r2SCAN meta-GGA run on D03 Cu3Al, +0.5% uniaxial strain along [111] finished: theoretical bandgap energy = 0.0 eV
r2SCAN meta-GGA run on NbCo6Ni5 (Cmmm) (remark: doubtful) finished: formation energy per atom = 0.1 eV/atom